Simulation summary

crystal, space group, system, theory, CBM effective mass [m_0], measured
trigonal Mg2GeS4, P-3m1, -, DFT (r2SCAN), 0.30, -
6H-zinc sulfide, -, "+3% uniaxial strain along [11-20], other dimensions held", DFT (r2SCAN), 0.19, unstrained ZnS (phase not stated): electron mass = 0.28 m_e (300 K)